First-principles data

r2SCAN meta-GGA predicts that Sr6Co2C6P5N [Pm, No. 6] has a cell volume per atom of 22 Å³/atom.
DFT (PBEsol) gives ordered W0.75Mo0.25C [Imm2, No. 44] a cell volume per atom of 10 Å³/atom.
r2SCAN meta-GGA gives HfTiCr6C4N4 [P-1] a cell volume per atom of 9 Å³/atom.
DFT (PBEsol) gives Nb2Co3Ag [Ama2, No. 40] a cell volume per atom of 14 Å³/atom.